Simulation summary

Crystal	Symmetry	System	Theory	Remark	Result	measured
MnVTe3	P-31c	-	DFT (r2SCAN)	-	net magnetic moment 1.21 μB per atom	-
Cs3(CO3)F	R-3c, no. 167	-	r2SCAN+rVV10	-	formation energy -2.17 eV per atom	-
Sr2CuF6	Cmce	-	r2SCAN+U	-	bulk modulus 73 GPa	-
η-Ti4Cu2O	-	-	DFT (r2SCAN)	-	bulk modulus 166 GPa	-
beta-zirconium nitride iodide	-	-	diffusion Monte Carlo on cohesion (with LDA's fixed nodes, against r2SCAN+rVV10)	-	correction by diffusion Monte Carlo to the cohesive energy -0.02 eV per atom	-
K4CdAs2	R-3m, no. 166	-	DD-RSH-CAM with spin-orbit coupling	-	computed band gap 1.87 eV	-
Li2Fe5Si5O16	P1, no. 1	-	the RPA on the spins' coupling (on r2SCAN+U's orbitals)	-	lead of parallel spins by the RPA -14 meV per magnetic atom	-
TiVH4	R-3m, no. 166	-	the RPA on formation and cohesion (on r2SCAN's orbitals)	from hcp Ti	formation energy by the RPA -0.27 eV per atom	-
MgNi2F6	P42/mnm	-	a study of an altermagnet's splitting in HSE06 (with r2SCAN+U's k-mesh correction)	from a coarse k-mesh	mean altermagnetic splitting in HSE06 0.041 eV	-
Ti2Si2O7	C2/m, no. 12	(110) face	DFT (r2SCAN)	-	surface energy 0.75 J/m²	-
Mg4Nb2O9	P-3c1, no. 165	-	hybrid DFT (HSE06)	-	computed least direct gap 5.27 eV; computed band gap with spin-orbit coupling 5.24 eV	-
Hf3GaN	Pm-3m, no. 221	-	DFT (r2SCAN)	-	formation energy -0.82 eV per atom	-
yttrium disulfide (YS2)	P2_1/c, no. 14	-	DFT (r2SCAN)	-	formation energy -1.99 eV per atom	-
GdMgPd	P-62m, no. 189	-	DFT (r2SCAN)	-	density 7.24 g/cm³; energy above competing phases -15 meV/atom; cohesive energy 3.92 eV/atom; states at Fermi level 0.64 per eV per atom	-
B1 barium monotelluride	-	-	diffusion Monte Carlo on cohesion (with LDA's fixed nodes)	-	cohesive energy by diffusion Monte Carlo 4.28 eV per atom	cohesive energy 707 kJ/mol, or 3.66 eV per atom (heats of formation)
CuCdGaS3	C222_1, no. 20	-	r2SCAN+rVV10	-	formation energy -0.72 eV per atom	-
Ba3LaH8	Pm-3m, no. 221	(111) face	DFT (r2SCAN)	-	work function 2.26 eV	-
silver metasilicate (Ag2SiO3)	P2_12_12_1, no. 19	-	r2SCAN+rVV10	-	shear modulus 19 GPa; Young's modulus 53 GPa	-
LiAlSi3O8	P-1	-	DFT (r2SCAN)	-	shear modulus 39 GPa; Young's modulus 99 GPa	-
PtSnSi	P4/nmm	-	r2SCAN+rVV10	-	shear modulus 27 GPa; Young's modulus 77 GPa	-
NbNi	R-3m, no. 166	-	DFT (r2SCAN)	-	computed band gap 0.00 eV	-
LiSb3O4Cl2	Amm2, no. 38	-	DFT (r2SCAN)	-	shear modulus 27 GPa; Young's modulus 70 GPa	-
Nd2NiMnO6	P21/c	-	r2SCAN+U	-	formation energy -2.80 eV per atom	-
NaYMnWO6	P21	-	DFT (r2SCAN)	not an altermagnet	spin polarisation of a current along its best direction 0.00 %; largest altermagnetic splitting 0.00 eV; mean altermagnetic splitting 0.000 eV	-
Zn5In2Te8	P2, no. 3	(10-1) face	r2SCAN+rVV10	-	surface energy 0.48 J/m²	-
Sc2TiN3	P-3m1, no. 164	-	DFT (r2SCAN)	-	bulk modulus 240 GPa	-
Ca2ScRuO6	P2_1/c, no. 14	-	DFT (r2SCAN)	-	largest atomic moment 1.57 μB; magnetisation 0.00 T; lead of parallel spins over the best other order -40 meV per magnetic atom	-
chalcopyrite cadmium silicon diarsenide	I-42d, no. 122	light: sun, lifetime: 1, gap: HSE06, bands: semilocal	AMSET (on r2SCAN's bands)	-	mobility of electrons in the cell 2395.7 cm²/(V s); mobility of holes in the cell 368.0 cm²/(V s)	-
SrCu3Ru4O12	Im-3, no. 204	-	DFT (r2SCAN)	-	density 7.04 g/cm³; energy above competing phases 0 meV/atom; cohesive energy 4.90 eV/atom; states at Fermi level 0.31 per eV per atom	-
dipotassium monosulfide (K2S)	Fm-3m, no. 225	-	r2SCAN+rVV10	-	density 1.84 g/cm³; energy above competing phases -173 meV/atom; cohesive energy 2.91 eV/atom	density 1.81 g/cm³ (287 K), cohesive energy 2.89 eV per atom (heats of formation)
α-hexaboron monoxide	-	-	diffusion Monte Carlo on cohesion (with LDA's fixed nodes, against r2SCAN)	-	correction by diffusion Monte Carlo to the cohesive energy -0.15 eV per atom	-
Ba2CuOsO6	I4/mmm, no. 139	(301) face	DFT (r2SCAN)	-	surface energy 0.73 J/m²	-